Calculated properties

HSE06 on r2SCAN geometries predicts that a Zn atom (neighbours O at 1.96, 1.98, 1.99 and 2.05 Å; nearest metal Zn at 2.86 Å; 3.84 Å from the defect) at interstitial H (charge 0; as H on metal; nearest metals Zn at 1.9 Å, Zn at 2.2 Å, Zn at 2.7 Å, Zn at 2.7 Å and Zn at 2.9 Å) in amorphous InZnO_x (In/Zn = 1/3) (remark: a learned potential made the glass; this form is never the stable one in HSE06) has a s-orbital spin population in the atom's PAW sphere of 0.000 electrons, an atomic p spin population (PAW sphere) of 0.003 electrons and a local d spin magnetization in the PAW sphere of 0.003 electrons.

scalar-relativistic LDA gives the Co–Hg pair (neutral atoms, isolated) (spin treatment: unrestricted, state: lowest found) (remark: unlike r2SCAN's) a net number of unpaired electrons at 1.2 Å of 1.

PBE0-D3(BJ)//ωB97X-D3(BJ) gives the gas-phase dissociative ionization e⁻ + GeMeBr2 → GeBr2⁺ + CH3 + 2 e⁻ (remark: not checked against measurements) a thermodynamic threshold (T = 0 K) of 10.89 eV.

transition-state theory on r2SCAN+rVV10 gives tetrakis(dimethylamido)zirconium adsorbed on a full inhibitor layer of bis(dimethylamino)dimethylsilane (bound by SiMe2(NMe2)2 → SiC4H12N* + C2H6N*; 1.1 per nm²), less one molecule per cell, on bare (100) face of TiN (10 Pa gas pressure, 1.78 nm² cell) (remark: not checked against measurements; its electronic state is in doubt; with estimated vibrations) a log10(θ) at adsorption-desorption equilibrium for the intact molecule, 250 °C, reactions ignored of 0.0.

DD-PBE0 on HSE06 geometries predicts that a nitrogen self-interstitial (Nᵢ) in beta-silicon nitride (charge -2, spin 1/2, about C1 symmetry, nucleus: Si with 5 N at 1.77 to 1.86 Å, 1.79 Å from the atom with the most spin) (remark: this charge is never the stable one; the isotropic part lacks core polarization) has an isotropic HFCC of ²⁹Si of 42.4 MHz and a b(²⁹Si) (A∥ = a + 2b) of -3.44 MHz.

DFT-HSE06 gives ZrCd [P4/nmm] (r2SCAN structure) an average Fermi velocity of 6.21 ×10⁵ m/s.

r2SCAN+rVV10 gives a C atom (in C7H12NOZr; bonded to H, 2 C and Zr; one of 5 alike) of the adsorbed product of the step O-Zr(C5H5)(NMe2)2* + H2O → O-Zr(C5H5)(NMe2)(OH)* + HNMe2 (earlier: ZrCp(NMe2)3 binds at O-H and loses NMe2 as HNMe2) on hydroxylated α-cristobalite SiO₂(101) (single silanols, 4.9 OH/nm²) (areal coverage of 0.61 per square nanometer) (remark: the product may have lower forms) a C-H bond distance of 1.08 angstrom, a shortest C-C bond distance of 1.41 angstrom, a longest C-C bond distance of 1.42 angstrom, a C-Zr bond distance of 2.53 angstrom and a height above the topmost non-hydrogen atom of the adsorbate-free surface of 1.9 angstrom.

harmonic transition-state theory on optB88-vdW//rev-vdW-DF2 predicts that the reaction AlH(N(CH3)3)* → Al(N(CH3)3)* + H* on Al-terminated RuAl(100) (remark: the same calculation in rev-vdW-DF2 missed its lab check on barriers) has a log10 kf(200 °C) in s⁻¹ of 4.5, a log10 kf(300 °C) in s⁻¹ of 6.1, a log10 kf(400 °C) in s⁻¹ of 7.2 and a log10 of the reverse rate coefficient in s⁻¹ per surface site at 300 °C, for unit coverages of the reacting species of 9.1.

ωB97M-V//ωB97X-D3(BJ) gives gaseous SbH2(NCO) (name: dihydrido(isocyanato)antimony) a weight of Sb-centered 5p orbitals in the vertical-ionization hole orbital of 41 %, a weight of N-centered 2p orbitals in the vertical-ionization hole orbital of 21 %, a weight of Sb-centered 5s orbitals in the vertical-ionization hole orbital of 14 %, a weight of O-centered 2p orbitals in the vertical-ionization hole orbital of 10 %, a weight of H-centered 1s orbitals in the vertical-ionization hole orbital of 10 % and a r_rms of the orbital vacated on vertical ionisation of 2.1 angstrom.

r2SCAN on r2SCAN+rVV10 geometries gives a freestanding (001)-oriented tetragonal Hf₀.₅Zr₀.₅O₂ (P42/nmc) thin film with a thickness of 6 cation layers (cations ordered in alternating Hf and Zr planes, 4 H₂O added to each face of the 26 Å² surface cell, Miller indices for a 3.6 × 3.6 × 5.2 Å cell) (remark: not checked against measurements) a relative energy of the parent bulk polymorph, referenced to bulk monoclinic P21/c of 113.7 meV per cation.

r2SCAN+rVV10 predicts that a free-standing (001) film of 8 cation layers cut from tetragonal (P42/nmc) HfO2 (indexed on a 3.6 × 3.6 × 5.2 Å cell, with 2 × (O replaced by 2 F) on each face per 25 Å² cell) (remark: not checked against measurements; the film left that phase as it relaxed, and what it became depends on the search; the k-mesh can miss a band edge) has an ionisation energy (mean of both faces) of 8.61 eV, an electron affinity referenced to the mean vacuum level of the two surfaces of 3.50 eV and a calculated bandgap energy (counting any surface states) of 5.11 eV.

DFT-PBEsol gives antipolar o-ZrO₂ (Pbca) containing 12.5% Y and 6.25% Si on a cation basis plus compensating V_O on 3.12% of the O sublattice (fully relaxed, single Zr₂₆Y₄Si₂O₆₂ SQS) (remark: not checked against measurements) an energy above the polar orthorhombic phase (Pca2_1) of 8.4 meV per formula unit.

DFT (LDA) predicts that the Ruddlesden-Popper phase Ba₂TiO₄ ((001)-oriented film under 0% biaxial strain, space group I4/mmm, axes of the ideal Ruddlesden-Popper cell with a ≤ b) (remark: not checked against measurements) has a lattice constant a of 3.944 angstrom, a b-axis lattice constant of 3.944 angstrom, a cell length c of 13.094 angstrom, a V_cell/Z of 101.82 Å³ and a mean octahedron–anion–octahedron bond angle of 180.0 °.

DFT-r2SCAN predicts that an O atom (bonded to 4 In; 3.55 Å from the defect) at interstitial H (charge +1; as a hydroxyl; nearest metals Ga at 2.4 Å, In at 2.5 Å, Ga at 2.5 Å, In at 2.5 Å and In at 2.6 Å) in amorphous InGaO_x (In/Ga = 3/1) (remark: such values missed their lab check; a learned potential made the glass; the structure isn't a minimum in HSE06) has an oxygen-17 quadrupolar coupling C_Q of 1.89 MHz and an EFG asymmetry parameter η of 0.64.

DFT-r2SCAN gives a Ga atom (bonded to 5 O; to 4 O without the defect; 3.75 Å from the defect) at interstitial H (charge -1; as a hydroxyl; nearest metals Zn at 2.6 Å, In at 2.7 Å, In at 2.7 Å, Ga at 3.0 Å and Ga at 3.3 Å) in low-density amorphous structure of InGaZnO₄ at 5.24 grams per cubic centimetre (remark: not checked against measurements; a learned potential made the glass; metals trap two of the electrons, and in HSE06 such forms are almost never as stable as charge +1; includes a lasting rearrangement of the glass; without the cell's charged background, about 0.2 eV higher per unit of positive charge; with the core hole its sign may differ) a Ga 1s XPS binding energy shift (initial-state approximation) referenced to the mean of all Ga sites in the defect-free film of -0.27 eV and a Ga 1s binding energy shift in the initial-state approximation, relative to the same atom without the defect of -0.33 eV.

DFT-r2SCAN predicts that a sodium-on-indium substitution (Na_In) in zincblende indium(III) phosphide [F4̄3m] (charge-state-specific ground-state geometry) has a trap level Et − Ev (-/2-) of 0.35 eV, a pressure dependence of the (-1/-2) level above EV, d(ET − EV)/dP of -1 meV/GPa and a pressure derivative of the (-1/-2) level depth below the conduction-band minimum of 86 meV/GPa.

rev-vdW-DF2 predicts that the reaction AlCl* + H* → Al* + HCl* on Al/Ni-terminated NiAl(110) (remark: this method missed its lab check; the top lies below the separated reactants or products) has an activation energy Ea (reference: reactants adsorbed separately) of 2.19 eV.

DFT (LDA) gives O-doped layered hexagonal Al₀.₇₅Sc₀.₂₅N, held flat, with O on 6.25% of anion sites and 2.08% of cation sites vacant for compensation (fully relaxed, single Al₃₅Sc₁₂N₄₅O₃ SQS) (remark: not checked against measurements) an a of 3.378 angstrom and a c-axis length of 4.188 angstrom.

ωB97M-V//ωB97X-D3(BJ) gives the gas-phase reaction Al(CH3CH(CH3)O)(CH3)2 + SiF(OH)(OSiH3)2 → Al(OSiF(OSiH3)2)(CH3)2 + CH3CH(CH3)OH (second reactant: a molecular model of a silanol beside a fluoride; surface modeled: silica) (remark: not checked against measurements; no saddle was found, and the real rate may be far lower; the pair has a much lower bound form, so the molecule may stay on the site instead; one step's saddle wasn't found in DFT) a decadic logarithm of an upper limit on the probability that a collision results in reaction at 400 °C in the high-pressure limit of -0.1.

DFT-r2SCAN predicts that an H atom (of a hydroxyl; nearest O at 0.971 and 2.00 Å; its O has In at 2.19 Å (which has 6 O), In at 2.19 Å (7 O), In at 2.40 Å (6 O)) at interstitial H (charge -1; as a hydroxyl; nearest metals Ga at 2.4 Å, In at 2.4 Å, Zn at 2.6 Å, In at 2.8 Å and In at 3.1 Å) in In-Ga-Zn oxide (amorphous, 10:1:1 metal atomic ratio) (remark: such values missed their lab check, which had only other elements; a learned potential made the glass; metals trap two of the electrons, and in HSE06 such forms are almost never as stable as charge +1; includes a lasting rearrangement of the glass) has a ²H quadrupole coupling constant C_Q of 0.272 MHz and an EFG asymmetry parameter η of 0.06.

HISS predicts that V_O–H complex near the a-HfO₂/a-In₃GaZn₂O₈ interface (a-HfO₂ side of interface 1, d = 0.8 Å) (remark: one site in one model; shallow levels aren't counted; the passivant doesn't stay bonded at the defect; the defect moves or rebonds away from this site) has a stable charge state across the a-In₃GaZn₂O₈ band gap of 3 e.

r2SCAN ΔSCF on r2SCAN+rVV10 geometries gives a Cl atom (in Cl3Hf; bonded to Hf; Cl-Hf 2.35 Å) of reacted HfCl4 (split into Cl3Hf (on Al and O) and Cl (on Al)) on clean a-Al₂O₃ slab (areal coverage of 0.90 per square nanometer) (remark: not checked against measurements; one small patch, and a learned potential made the glass; other products may be lower) a Cl 2p3/2 core-level shift (CLS) from the line of Cl bound to Hf in gas-phase HfCl₄ of -1.14 eV, an initial-state term of ΔEB(Cl 2p3/2) relative to Cl attached to Hf in HfCl₄ gas of -0.29 eV and a Cl 2p3/2 core-level shift minus its initial-state part, relative to Cl bonded to Hf in gas-phase HfCl₄ of -0.85 eV.

rev-vdW-DF2 gives SiF₃N(CH₃)₂* on Si-terminated IrSi(011) (setting with b < a < c) a zero-point energy change on adsorption (ΔZPE) of 0.04 eV, a net Bader charge of the adsorbate of -0.05 e, an adsorption-induced work function change at a coverage of one adsorbate per 1.57 nm² of -0.67 eV and a maximum harmonic vibrational wavenumber of the adsorbate of 3032 cm-1.

DFT-HSE06 gives a strontium-on-gallium substitution (Sr_Ga) in wurtzite gallium(III) nitride [P6₃mc] (M_tot = 1 μ_B at q = 0, M_tot = 0 μ_B at q = -1) (remark: the carrier changes its orbital on the way; such barriers missed their lab check, and real ones can be far lower) a classical electron-capture energy barrier from the crossing of the configuration-coordinate curves, initial charge 0 of 1.21 eV, a Marcus barrier for electron capture in charge state 0 of 1.43 eV and a Marcus activation energy for hole capture by the defect in charge state -1 of 0.01 eV.